{"compound": "ordered Hf₀.₂₅Ti₀.₇₅Si", "space_group": "Pmc2₁", "method": "PET-OMat-S (machine-learned potential)", "energy relative to the Pm ordering with 30% unlike pairs [meV per atom]": 6.522}